With r2SCAN-D4/SMD//B3LYP-D4, we obtain for Ti–N bond cleavage in Ti(OH)3-NHTi(OH)3 (a cluster model of the oxidized titanium nitride surface) by Cl⁻ in aqueous solution (3 additional explicit waters, etchant concentration 1 mol/L, via initial coordination of the entering group to the metal) (remark: this method missed its lab check; the change with temperature is unreliable; a lower path may exist; the metal has fewer neighbors than in many solids, so may react far more easily than its film; the metal may hold too few waters; ωB97M-V's barriers on metals are below measured ones; forms with a further bridge, which can be much lower, were left out) a decadic logarithm of the Eyring–Polanyi rate per bond in s⁻¹ at 80 °C with etchant at 1 mol dm⁻³ of -0.8.
With a collision-limit estimate on r2SCAN-D4//PBE0-D3(BJ), we obtain for the gas-phase reaction BBr3(py) → BBr3 + pyridine (py: pyridine) (remark: not checked against measurements) an upper bound on log10(k∞/s⁻¹) at 200 °C of 5.9, an upper bound on log10(k∞/s⁻¹) at 300 °C of 8.1 and an upper bound on log10(k∞/s⁻¹) at 400 °C of 9.7.
Calculations on gaseous SrF (name: strontium monofluoride) with r2SCAN-D4//ωB97X-D3(BJ) (remark: not checked against measurements) yield a vertical ionization energy of 5.39 eV, an adiabatic ionisation potential (AIP) of 5.30 eV, a vertical electron affinity of 0.79 eV, an adiabatic electron affinity E_ea of 0.78 eV and a VDE of the anion of 0.84 eV.
Calculations on an In atom (bonded to 4 O; 2.56 Å from the defect) at interstitial H (charge -1; as a hydroxyl; nearest metals Zn at 2.3 Å, In at 2.6 Å, In at 2.7 Å, In at 2.8 Å and Ga at 2.9 Å) in amorphous InGaZnO4 of low density (4.75 g/cm³) with LAK on r2SCAN geometries (remark: such values missed their lab check, which had only other elements; a learned potential made the glass; metals trap two of the electrons, and in HSE06 such forms are almost never as stable as charge +1; includes a lasting rearrangement of the glass; the sign means little, as η is near 1) yield a ¹¹⁵In C_Q of -302 MHz.
Calculations on an O atom (bonded to 1 In and 2 Ga; to 2 In and 2 Ga without the defect; 2.85 Å from the defect) at interstitial H (charge -1; as H on metal; nearest metals Ga at 1.5 Å, In at 2.3 Å, In at 2.5 Å, In at 3.3 Å and Ga at 3.4 Å) in amorphous In-Ga oxide (In:Ga = 3:1) with HSE06 on r2SCAN geometries (remark: such values missed their lab check; a learned potential made the glass; usually not the lowest form at this charge; includes a lasting rearrangement of the glass) yield a NQCC C_Q for ¹⁷O of 4.86 MHz.
Calculations on D019 WIr3 (space group P63/mmc) (r2SCAN structure) with PBEsol + Boltzmann transport with a constant relaxation time (remark: the same calculation in r2SCAN missed its lab check on Hall coefficients for a constant mean free path; a component's sign depends on the scattering that is assumed) yield an ordinary Hall coefficient R_0 at 295 K in a weak field parallel to a (negative for electron-like carriers) of 1.41 ×10⁻¹⁰ m³/C, a low-field ordinary Hall coefficient R_H at 295 K for B ∥ c of 5.06 ×10⁻¹⁰ m³/C and a 295 K ordinary Hall coeff. (low field, avg. over directions, − for electrons, + for holes) of 2.63 ×10⁻¹⁰ m³/C.
Calculations on the gas-phase reaction Ti(NH2)2(NMe2)2 → Ti(NH2)(NMe2)2 + NH2 with ωB97M-V//PBE0-D3(BJ) (remark: not checked against measurements) yield a bond dissociation enthalpy, ΔH_298 of 358.6 kJ mol⁻¹, a free energy change ΔG for the reaction at 298 K, 1 bar of 309 kJ mol⁻¹, a free energy change ΔG for the reaction at 500 K, 1 bar of 277 kJ mol⁻¹ and a free energy change ΔG for the reaction at 700 K, 1 bar of 245 kJ mol⁻¹.
With LAK ΔSCF on r2SCAN geometries, we obtain for an In atom (neighbours O at 2.12, 2.14, 2.16, 2.16 and 2.22 Å; nearest metal Zn at 3.05 Å; 2.89 Å from the defect) at interstitial H (charge +1; as a hydroxyl; nearest metals Zn at 2.6 Å, Ga at 2.7 Å, Zn at 2.8 Å, Zn at 2.8 Å and In at 2.9 Å) in amorphous In-Ga-Zn oxide (In:Ga:Zn = 5:1:6) (remark: not checked against measurements; a learned potential made the glass; without the cell's charged background, about 0.2 eV higher per unit of positive charge) an In 3d XPS binding energy shift vs. the mean over In atoms in the defect-free film of 0.97 eV.
With HSE06-D3(BJ)//r2SCAN+rVV10, we obtain for the reaction Br* + H* → HBr(g) (recombinative desorption) at two bonded surface atoms (Si-Br and Ge-H) on H-terminated Si(110) except at the reaction site (lateral cell area of 1.25 nm²) (remark: not checked against measurements) a ΔE_rxn (separated products) of 2.77 eV, a ΔE_rxn (adsorbed products, before desorption) of 2.37 eV and a product desorption energy of 0.40 eV.
With optB88-vdW//r2SCAN+rVV10, we obtain for the reaction [C5H14NSi]* + HfCl4 → Cl* + [C5H14NSi]HfCl3* at a full inhibitor layer of (dimethylamino)trimethylsilane (bound by SiMe3(NMe2) → SiC5H14N* + ½ H2; 2.0 per nm²) on W (110), bare (slab cell with a surface area of 1.48 nm²) (remark: not checked against measurements) a reaction energy from the separated reactants to the adsorbed products of -1.39 eV.
Calculations on Nb1 Os1 Te4 (space group Pmn2_1) (relaxed using the r2SCAN functional, a the shortest axis and c the longest) with HSE06 + Boltzmann transport with a constant relaxation time (remark: the same calculation in r2SCAN missed its lab check on Hall coefficients for a constant mean free path; without dispersion, so weakly bound layers or chains may lie too far apart; so anisotropic that a polycrystal's value can lie far from the mean) yield an ordinary Hall coefficient R_0 at 295 K in a weak field parallel to a (negative for electron-like carriers) of 42.6 ×10⁻¹⁰ m³/C, an ordinary R_H (B ∥ b, B → 0, 295 K) of 22.5 ×10⁻¹⁰ m³/C, a low-field ordinary Hall coefficient R_H at 295 K for B ∥ c of 15.2 ×10⁻¹⁰ m³/C and a 295 K ordinary Hall coeff. (low field, avg. over directions, − for electrons, + for holes) of 26.8 ×10⁻¹⁰ m³/C.
With ωB97M-V//r2SCAN+rVV10, we obtain for the reaction In(CH3)2* + F* → In vacancy + InF(CH3)2(g) at a top In atom (originally bonded to 3 O and 3 F) on surface-fluorinated bixbyite In2O3(111) (F coverage: 3.4 atoms/nm²) (A = 1.78 nm² per surface cell) (remark: not checked against measurements; a state may be metastable) an energy cost of releasing the etch product from the surface into the gas phase of 2.53 eV.